Crystal, Space group, Case, Theory, Result
Ni3InSn2, P6/mmm, +3% biaxial strain in the (0001) plane, DFT-LDA, DOS within ~0.2 eV of E_F 0.375 states/eV per atom
trigonal YLaCN2O2, "P3m1, No. 156", under an applied pressure of 10 GPa, HISS+SOC, calculated minimum direct energy gap 5.780 eV